DFT results

According to r2SCAN+rVV10 shifted to the HSE06 gap, C$_{11}$H$_{17}$F$_{3}$N$_{2}$O$_{2}$ (#2) has an index of refraction at 589 nm along a principal axis tilted 36° from b of 1.53, a refractive index at 589 nm at 42° to the c axis of 1.59 and a real part of the refractive index at 589 nm with the electric field 17° off the a axis of 1.82.